Calculated properties

LaY2AlC in P4/mmm, No. 123 / DFT (r2SCAN) (remark: doubtful: the cell and its end members may not have kept one structure) / energy relative to the composition-weighted average of Y3AlC and La3AlC in their Pm-3m forms 43.09 meV/atom